Computed values

crystal & space group & expt. & theory & E$_f$ [eV atom⁻¹] \\
\hline
Li$_4$Ga$_2$Si$_2$O$_9$ & No. 1 & - & DFT-r2SCAN & -2.52 \\
ZnBe$_2$S$_3$ & No. 9 & - & DFT-r2SCAN & -1.12 \\
CsF3 & Cmcm & - & DFT-r2SCAN & -1.57 \\
Th$_2$Zr$_3$Si$_4$ & No. 14 & - & DFT-r2SCAN & -0.91 \\
rock-salt SrPo & - & - & r2SCAN+rVV10 & -1.76 \\
Ac$_2$Al$_2$I & No. 164 & - & r2SCAN+rVV10 & -0.77 \\
alpha-B2O3 & P3121 & formation enthalpy = -302 kcal/mol (α, hexagonal, 298 K) & DFT-r2SCAN & -2.54 \\
ZrV$_2$O$_7$ & No. 166 & - & DFT-r2SCAN & -2.89 \\
ThCoC & No. 131 & - & DFT-r2SCAN & -0.31 \\
Zn(OH)F & No. 160 & - & r2SCAN+rVV10 & -1.82 \\
TaPdSi & No. 62 & - & DFT-r2SCAN & -0.63 \\
BaHgCl₂F & I4/mmm, No. 139 & - & r2SCAN+rVV10 & -2.47 \\